First-principles data

* VRhCoIr (#47), ε<sub>biax</sub> = +1.6% in the (001) plane: MGGAC density of states within about 0.2 eV of the Fermi energy 0.540 states/eV per atom, Fermi-surface average of v<sub>F</sub> 4.341 10⁵ m/s
* Sc<sub>2</sub>FeAl<sub>4</sub>Ga<sub>2</sub> (#139), using the Sc<sub>2</sub>FeAl<sub>4</sub>Si<sub>2</sub> cell parameters: HSE density of states within about 0.2 eV of the Fermi energy 0.323 states/eV per atom, polycrystalline shear modulus in the Voigt-Reuss-Hill approximation 59.66 GPa, E<sub>VRH</sub> 152.3 GPa, C<sub>11</sub> 200.2 GPa, C<sub>12</sub> 74.25 GPa, C<sub>13</sub> 63.02 GPa
* WCo<sub>5</sub> (#65), ε<sub>biax</sub> = +1.2% in the (001) plane: r²SCAN density of states within about 0.2 eV of the Fermi energy 0.843 states/eV per atom, spin polarisation in the vicinity of the Fermi level -52.64 %, largest atomic spin magnetic moment 1.622 Bohr magnetons
* Ba<sub>2</sub>AuCuAs<sub>2</sub> (#187): HSE density of states within about 0.2 eV of the Fermi energy 0.021 states/eV per atom
* Fe<sub>3</sub>GeO<sub>4</sub> (#121), P = 3 GPa: r²SCAN (remark: not the ground state) density of states within about 0.2 eV of the Fermi energy 0.352 states/eV per atom, spin polarisation in the vicinity of the Fermi level -100 %, largest atomic spin magnetic moment 3.594 Bohr magnetons
* Pb<sub>2</sub>CaNAs (#123): rev-vdW-DF2 density of states within about 0.2 eV of the Fermi energy 0.395 states/eV per atom
* Ta<sub>2</sub>CrAg (#123): HSE12s density of states within about 0.2 eV of the Fermi energy 0.623 states/eV per atom, Fermi-surface average of v<sub>F</sub> 4.241 10⁵ m/s
* UGeSe (#139), +1.5% axial strain in the [001] direction: mBEEF density of states within about 0.2 eV of the Fermi energy 1.594 states/eV per atom, spin polarisation in the vicinity of the Fermi level 87.10 %, largest atomic spin magnetic moment 2.152 Bohr magnetons; vs experiment: unstrained UGeSe (UGeTe type, I4/mmm): ordered moment = 0.3 μB (for U)
* TiRuNi<sub>3</sub>Al<sub>3</sub> (#38), +0.8% axial strain in the [100] direction: r²SCAN density of states within about 0.2 eV of the Fermi energy 0.594 states/eV per atom, strain energy per atom 0.493 meV per atom, uniaxial stress (+ tensile, − compressive) 2.017 GPa
* LaIrGaSi (Cmcm): LDA density of states within about 0.2 eV of the Fermi energy 0.662 states/eV per atom
* Fe<sub>3</sub>Co<sub>2</sub>Pt (#164), using the Fe<sub>3</sub>Co<sub>2</sub>Ni cell parameters: r²SCAN density of states within about 0.2 eV of the Fermi energy 0.861 states/eV per atom, spin polarisation in the vicinity of the Fermi level -70.30 %, largest atomic spin magnetic moment 3.023 Bohr magnetons
* Pd<sub>2</sub>PtSn<sub>4</sub> (#12): GGA-PBEsol density of states within about 0.2 eV of the Fermi energy 0.368 states/eV per atom
* Nb<sub>2</sub>CSe<sub>2</sub> (#166): BEEF-vdW density of states within about 0.2 eV of the Fermi energy 0.226 states/eV per atom
* CaFeC (P4/nmm): MS-B86bl density of states within about 0.2 eV of the Fermi energy 0.553 states/eV per atom
* PuAl3 (Pm-3m): r2SCAN+SOC (remark: not the ground state; doubtful) density of states within about 0.2 eV of the Fermi energy 1.221 states/eV per atom, largest atomic spin magnetic moment 4.775 Bohr magnetons
* ordered PtCoGe<sub>0.5</sub>Si<sub>1.5</sub> (#6): optB88-vdW density of states within about 0.2 eV of the Fermi energy 0.243 states/eV per atom
* Ni<sub>2</sub>Fe (#10), [010], [001] shear strain component = +5.4%: r²SCAN density of states within about 0.2 eV of the Fermi energy 0.751 states/eV per atom, spin polarisation in the vicinity of the Fermi level -64.72 %, largest atomic spin magnetic moment 2.936 Bohr magnetons
* Ca<sub>2</sub>MgHg<sub>4</sub>Ga<sub>3</sub> (#115), using the Ca<sub>2</sub>MgAu<sub>4</sub>Ga<sub>3</sub> cell parameters: r2SCAN+SOC density of states within about 0.2 eV of the Fermi energy 0.360 states/eV per atom
* Hf<sub>4</sub>Fe<sub>3</sub>Ir (#123): r²SCAN density of states within about 0.2 eV of the Fermi energy 0.518 states/eV per atom, polycrystalline shear modulus in the Voigt-Reuss-Hill approximation 69.67 GPa, E<sub>VRH</sub> 183.8 GPa, C<sub>11</sub> 254.0 GPa, C<sub>12</sub> 123.1 GPa, C<sub>13</sub> 127.7 GPa
* Zr3Ti3N (P1), at 6 GPa: GGA-PBEsol density of states within about 0.2 eV of the Fermi energy 1.066 states/eV per atom
* Ti<sub>3</sub>NbCu<sub>3</sub> (#160): GGA-PBEsol density of states within about 0.2 eV of the Fermi energy 1.044 states/eV per atom
* TaWCo<sub>3</sub>Cu (#160): SOGGA11 density of states within about 0.2 eV of the Fermi energy 1.469 states/eV per atom, spin polarisation in the vicinity of the Fermi level 1.75 %, largest atomic spin magnetic moment 0.118 Bohr magnetons
* Pd<sub>3</sub>Al (#221): LDA density of states within about 0.2 eV of the Fermi energy 0.782 states/eV per atom, Fermi-surface average of v<sub>F</sub> 3.612 10⁵ m/s
* L12 NiPt<sub>3</sub>: GGA-PBEsol density of states within about 0.2 eV of the Fermi energy 1.586 states/eV per atom, spin polarisation in the vicinity of the Fermi level -43.72 %, polycrystalline shear modulus in the Voigt-Reuss-Hill approximation 99.65 GPa, E<sub>VRH</sub> 266.3 GPa, C<sub>11</sub> 369.5 GPa, C<sub>12</sub> 222.0 GPa